compound, symmetry, system, method, remark, result, experimental value
rhombohedral KScTe2, R-3m, -, r2SCAN, -, hole mass (harmonic mean over directions) 0.315 m_e; shear modulus (Hill average) 20.85 GPa; Young's modulus (Hill average) 51.70 GPa; elastic constant C11 65.09 GPa; elastic constant C12 17.92 GPa, -
orthorhombic Sc4CSeS2, Imma, "Imma-ordered, unlike-pair fraction 46%", r2SCAN, -, energy of formation -1.79 eV/atom, -
D03-ordered triiron aluminide, -, "(111) in-plane biaxial strain of +2%, no out-of-plane cell relaxation", SCAN+rVV10, -, net moment 1.89 μB/atom, unstrained Fe3Al (Fm-3m): saturation moment per atom 1.3 μB
Ti3Mo4, I4/mmm, -, vdW-DF-cx, -, calculated band gap 0.00 eV, -
tetragonal BaCaP, P4/nmm, -, PET-MAD-S 1.6 (machine-learned potential), -, volume 29.7 Å³/atom, -
rhombohedral CaSnCl6, R-3, in the CaTiCl6 lattice, PET-OMat-S (machine-learned potential), -, shear modulus (Hill average) 12.42 GPa; Young's modulus (Hill average) 31.38 GPa; elastic constant C11 35.22 GPa; elastic constant C12 8.79 GPa; elastic constant C13 17.96 GPa; elastic constant C33 44.33 GPa, -
TiIr4Cu, F-43m, -, r2SCAN, -, volume 15.5 Å³/atom, -
monoclinic SrAg2GeS3Se, P2, -, PET-MAD-S 1.6 (machine-learned potential), -, transverse speed of sound in a polycrystal 1.774 km/s; elastic Debye temperature 207.1 K, -
In4NAs3, Pmm2, on the lattice of In4NP3, TPSS, -, density of states within about 0.2 eV of the Fermi level 0.041 states/eV per atom, -
hexagonal Ti3VC2P2, P-6m2, "P-6m2-ordered, unlike-pair fraction 15%", HSE06, doubtful: it includes the strain energy of another functional's geometry, energy of formation -1.08 eV/atom, -
MgCdS2, P-4m2, -, HSE06, -, calculated smallest direct gap 3.044 eV; shear modulus (Hill average) 19.69 GPa; Young's modulus (Hill average) 53.25 GPa; elastic constant C11 93.07 GPa; elastic constant C12 35.49 GPa; elastic constant C13 52.83 GPa, -
triclinic C23H11F5O2S2, P-1, -, HSE06+D3(BJ), -, calculated band gap 2.22 eV, -
inverse perovskite Sr3SnO, -, -, optB88-vdW, -, energy of formation -1.82 eV/atom, -
trigonal In3Al3P4As2, P3m1, "biaxial ε∥ = +3%, (0001) plane", PET-OMat-S (machine-learned potential), -, "energy relative to the unstrained cell 18.14 meV/atom; mean in-plane stress, positive in tension 3.780 GPa", -
cubic Ta6PdPt, Pm-3, under uniaxial strain of -0.8% in the [111] direction, r2SCAN, -, volume 17.2 Å³/atom, -
tetragonal MnCoAl2, P4/mmm, in the MnCoZn2 lattice, PBEsol, -, mean distance to the nearest neighbour 2.557 Å; mean distance from the Al site to its 12 nearest neighbours 2.586 Å, -
wurtzite gallium monophosphide, P6_3mc, -, PBEsol+D3, -, mean electron mass 0.18 m_e, "GaP (zincblende, F-43m): electron mass 0.35 m_e"
tetragonal MgHgPb2P4, I-4, in the MgHgSn2P4 lattice, PET-OMAD-S (machine-learned potential), -, elastic constant C44 28.46 GPa; Poisson's ratio (Hill average) 0.370; longitudinal speed of sound in a polycrystal 3.876 km/s; transverse speed of sound in a polycrystal 1.760 km/s; elastic Debye temperature 202.5 K, -
B2 CuTi, Pm-3m, -, PBEsol, -, density 6.576 g/cm³; mean distance to the nearest neighbour 2.634 Å; lattice constant a 3.041 Å; mean distance from the Ti site to its 8 nearest neighbours 2.634 Å, CuTi (amorphous): density 6.25 g/cm³
monoclinic Sr2VNbO6, C2/m, "spin-polarized, FM", HSE06, -, net moment 0.20 μB/atom, -
orthorhombic MoTaS4, Pmmn, -, rVV10, without LO-TO splitting, top optical phonon 394 cm-1, -
rhombohedral P4Te3, R-3m, -, MS-B86bl, -, energy of formation 0.30 eV/atom, -
hexagonal Ti6CuP2, P-62m, -, HSE06, -, elastic constant C33 233.7 GPa; elastic constant C44 111.1 GPa; Poisson's ratio (Hill average) 0.245; longitudinal speed of sound in a polycrystal 7.565 km/s; transverse speed of sound in a polycrystal 4.397 km/s; elastic Debye temperature 591.9 K, -
Rh5Zn4Al, P4/mmm, -, r2SCAN+SOC, -, volume 13.3 Å³/atom, -